Simulation summary

* delafossite copper scandium oxide (R-3m): r2SCANh ion-clamped dielectric constant 4.99, lowest zone-centre optical mode frequency 141 1/cm, highest phonon frequency at Γ with the non-analytical term correction 763 1/cm
* Zr₃Y₄O₁₂ (P-1): HSE theoretical band gap Eg 5.8 eV
* Nb₂NaRbSe₄ (P6₃/mmc): r2SCAN+rVV10 volume per atom 22 A^3/atom
* Pd₃Cu₆Te₅ (I4/mmm): vdW-DF-cx mass density 8.60 g/cc, energy above the lowest-energy combination of other phases 110 meV/atom, DOS(EF) 0.46 per eV per atom
* CsGe₈H (P2₁/m): r²SCAN net spin moment 0.0 Bohr magnetons per atom
* Sc₅LuTl₂Te₁₀ (C2/m), temperature: 300: Boltzmann equation in r2SCAN isotropic average of the lattice thermal conductivity at 300 K at the r2SCAN level 0.41 W/(m·K), lattice thermal conductivity along the least conductive direction at 300 K (BTE, r2SCAN) 0.22 W/(m·K), lattice thermal conductivity anisotropy ratio κ_max/κ_min at 300 K (BTE, r2SCAN) 2.92, mean phonon Γ/ω at 300 K (r2SCAN BTE) 5.89 %, relative coherence contribution to the lattice thermal conductivity at 300 K (BTE, r2SCAN) 38.17 %
* CrTaGe (P-62m): GGA-PBEsol volume per atom 14 A^3/atom
* Cr3Si-type OsNb₃: r²SCAN theoretical band gap Eg 0.0 eV; vs expt.: band gap 0 eV (A15, a metal, no gap)
* HfGa₂S₄ (P3m1), (0001) face: r2SCAN+rVV10 specific surface energy 0.1 J m⁻²
* Pd₃LiH₄ (I4/mmm): r²SCAN net spin moment 0.0 Bohr magnetons per atom
* Al₇Au₂N₇ (P3m1): r²SCAN ΔEf -1.3 eV atom⁻¹
* ThLa₄Po₅ (I4/m): r²SCAN volume per atom 36 A^3/atom
* ZnCdSbAs (P2₁/c): r2SCAN's bands fitted to HSE06's (with spin-orbit coupling) band gap used in the calculation (HSE06 with spin-orbit coupling) 0.57 eV
* MnMgB₄ (Cmmm): r²SCAN volume per atom 9 A^3/atom
* MgPo (F-43m): strained cells' stresses (r2SCAN+rVV10) P-wave modulus M as provided to AMSET 48 GPa
* lithium cuprate (Immm), temperature: 300: Boltzmann equation in PET-MAD, on a structure that the potential relaxed and DFT didn't phonon mean free path at 50% cumulative lattice thermal conductivity at 300 K (BTE, machine-learning potential) 26.1 nm, κph(300 K) along a from Boltzmann transport with a machine-learned force field 12.52 W/(m·K), phononic thermal conductivity κph parallel to the crystallographic b axis at 300 K from the BTE with a machine learning potential (MLP) 20.87 W/(m·K), κL,c(300 K) from MLIP + phonon BTE 13.40 W/(m·K)
* Cd₃PbNa₂O₆ (P3₁12), temperature: 300: Boltzmann equation in PET-MAD, on a structure that the potential relaxed and DFT didn't κC/(κP + κC) at 300 K (phonon BTE, ML potential) 25.17 %, relative weight of the four-phonon channel in the scattering of phonons that carry heat, from MLIP-based Boltzmann transport at 300 K 11.6 %, phonon mean free path at 50% cumulative lattice thermal conductivity at 300 K (BTE, machine-learning potential) 25.8 nm, κph(300 K) along a from Boltzmann transport with a machine-learned force field 2.67 W/(m·K), phononic thermal conductivity κph parallel to the crystallographic b axis at 300 K from the BTE with a machine learning potential (MLP) 2.67 W/(m·K), κL,c(300 K) from MLIP + phonon BTE 1.66 W/(m·K)
* Y₄C₃ (I-43d), start: r²SCAN: GW (G0W0 from r2SCAN) theoretical band gap Eg 1.0 eV
* low-pressure magnesium boron nitride, wavelength: 470, thickness: 500, diameter: 20, bias: 1.2, gap: HSE06, bands: semilocal: HSE06, without spin-orbit coupling theoretical bandgap of the photodiode absorber 2.59 eV
* Sc₃LuLi₄C₂O₄ (R3m): r²SCAN ion-clamped dielectric constant 9.23, lowest zone-centre optical mode frequency 70 1/cm, highest phonon frequency at Γ with the non-analytical term correction 718 1/cm, lowest polar phonon frequency 70 1/cm, static birefringence Δn(0) 4.24
* Ba2BeTe3 (Pnma): r²SCAN net spin moment 0.0 Bohr magnetons per atom
* CuGa2AsS2 (I-4m2): r2SCAN+rVV10 net spin moment 0.0 Bohr magnetons per atom
* Ag2Cd3SiSe6 (Cc): r2SCAN+rVV10 volume per atom 25 A^3/atom
* δ′-Ti2N (I41/amd): r²SCAN net spin moment 0.0 Bohr magnetons per atom